gas-phase reaction e + GeH2(NH2) → NH2⁺ + GeH2 + 2e by PBE0-D3(BJ)//ωB97X-D3(BJ) (remark: not checked against measurements) → thermochemical threshold E_th(0 K) 13.69 eV
gas-phase reaction e + V(OH)4 → OH⁺ + V(OH)3 + 2e by r2SCAN-D4//ωB97X-D3(BJ) (remark: not checked against measurements) → thermochemical threshold E_th(0 K) 17.18 eV
the gas-phase dissociative ionization e⁻ + BH2(OSiMe3) → BH2⁺ + OSiMe3 + 2 e⁻ by B2GP-PLYP-D3(BJ)//ωB97X-D3(BJ) (remark: not checked against measurements) → thermochemical threshold E_th(0 K) 14.74 eV
the gas-phase dissociative electron attachment e⁻ + ReMe → Re + CH3⁻ by B2GP-PLYP-D3(BJ)//ωB97X-D3(BJ) (remark: not checked against measurements) → thermochemical threshold E_th(0 K) 2.11 eV
the gas-phase dissociative electron attachment e⁻ + TiH2Cl2 → TiHCl2⁻ + H by PBE0-D3(BJ)//ωB97X-D3(BJ) (remark: not checked against measurements) → thermochemical threshold E_th(0 K) 0.28 eV
gas-phase dissociative ionization e⁻ + InMeF2 → InMeF + F⁺ + 2 e⁻ by PBE0-D3(BJ)//ωB97X-D3(BJ) (remark: not checked against measurements) → thermochemical threshold E_th(0 K) 22.04 eV
the gas-phase dissociative ionization e⁻ + TaCl3(OEt) → TaCl2(OEt)⁺ + Cl + 2 e⁻ by ωB97M-V//ωB97X-D3(BJ) (remark: not checked against measurements) → thermochemical threshold E_th(0 K) 11.12 eV
gas-phase dissociative ionization e⁻ + Ni(MeCp)(OH) → Ni(OH) + MeCp⁺ + 2 e⁻ by B2GP-PLYP-D3(BJ)//ωB97X-D3(BJ) (remark: not checked against measurements; spin-contaminated; an electronic state is unsure; a ground state's spin is unsure) → thermochemical threshold E_th(0 K) 11.66 eV
dissociative electron capture by gaseous SO2Cl2 to give SOCl2⁻ and atomic oxygen by B2GP-PLYP-D3(BJ)//ωB97X-D3(BJ) (remark: not checked against measurements) → thermochemical threshold E_th(0 K) 1.39 eV
dissociative electron capture by gaseous ZnH(NH2) to give Zn(NH2)⁻ and atomic hydrogen by ωB97M-V//ωB97X-D3(BJ) (remark: not checked against measurements) → thermochemical threshold E_th(0 K) 2.30 eV
reaction Mo(C2H4)(CO)4(g) + e⁻ → Mo(C2H4)(CO)3⁺(g) + CO(g) + 2e⁻ by PBE0-D3(BJ)//ωB97X-D3(BJ) (remark: not checked against measurements) → thermochemical threshold E_th(0 K) 9.31 eV
gas-phase dissociative ionization e⁻ + TaCl4(OtBu) → TaCl3(OtBu) + Cl⁺ + 2 e⁻ by ωB97M-V//ωB97X-D3(BJ) (remark: not checked against measurements) → thermochemical threshold E_th(0 K) 16.85 eV
gas-phase dissociative ionization e⁻ + Ge(OH)(Me-amd) → Ge(Me-amd) + OH⁺ + 2 e⁻, Me-amd: N,N'-dimethylacetamidinato by PBE0-D3(BJ)//ωB97X-D3(BJ) (remark: not checked against measurements) → thermochemical threshold E_th(0 K) 16.94 eV
dissociative attachment of a free electron to an isolated CoBr molecule producing Co and Br⁻ by ωB97M-V//ωB97X-D3(BJ) (remark: not checked against measurements; the double hybrid and the other functionals disagree) → thermochemical threshold E_th(0 K) 0.34 eV
gas-phase ion-pair formation e⁻ + SiMe(NH2) → SiMe⁺ + NH2⁻ + e⁻ by B2GP-PLYP-D3(BJ)//ωB97X-D3(BJ) (remark: not checked against measurements) → thermochemical threshold E_th(0 K) 10.77 eV
Cl⁺ fragment ion production via e⁻ + TaClBr2 → TaBr2 + Cl⁺ + 2e⁻ in the gas phase by PBE0-D3(BJ)//ωB97X-D3(BJ) (remark: not checked against measurements; a ground state's spin is unsure) → thermochemical threshold E_th(0 K) 17.70 eV